Computed values

| compound | space group | case | functional | remark | mean Fermi velocity vF [×10⁵ m/s] |
|---|---|---|---|---|---|
| Ta2NiSe7 | C2/m | r2SCAN structure, axes b < a < c | HSE06 | without dispersion, so weakly bound layers or chains may lie too far apart; its Fermi surface is small, so slight doping could change this greatly | 2.58 |